| compound | space group | case | theory | remark | result |
|---|---|---|---|---|---|
| Ta3WNi2 | No. 42 | (001) surface plane, no spin | r2SCAN meta-GGA | - | surface energy γ 3.08 J/m² |
| RaTm2Se4 | No. 62 | - | HSE06 hybrid DFT | 4f levels left out | calculated energy band gap 2.25 eV |
| La2IrSi3 | No. 20 | - | r2SCAN+rVV10 | - | total magnetic moment per atom 0.00 μB per atom |
| Ni2PtSi6 | No. 71 | (010) surface plane | RPBE | - | adsorption energy of atomic hydrogen at the GGA-RPBE level 0.01 eV; adsorption energy of CO calculated with the RPBE functional -0.90 eV; RPBE adsorption energy difference ΔE_H − ΔE_CO 0.91 eV |